DFT results

When ordered Mg0.5Zn0.375Hg0.125F in R-3m, No. 166 is calculated with r²SCAN, the density ρ is 4.127 g cm⁻³, the mean NN distance is 2.225 Å, the a is 5.965 Å, the c-axis lattice parameter is 25.30 Å, the mean bond length at the Hg site for 12-fold coordination is 3.332 Å and the mean bond length at the Zn site for 12-fold coordination is 3.332 Å.